- LaHfAs2 (space group R-3m): r2SCAN (remark: metallic, and in good metals electrons carry most of the heat) electronic thermal conductivity by Wiedemann Franz at 300 K 33 W/(m K), bulk over shear modulus 1.68, longitudinal sound speed 4.65 km/s, transverse sound speed 2.68 km/s, mean sound speed 2.97 km/s, Debye temperature 307 K, minimum lattice thermal conductivity 0.67 W/(m K)
- SrPdAu (space group C2/m): r2SCAN states at the Fermi level 0.35 per eV per atom
- UPSe (space group #129): r2SCAN states at the Fermi level 0.63 per eV per atom
- BeAlH5 (space group #4): HSE06 computed band gap 4.78 eV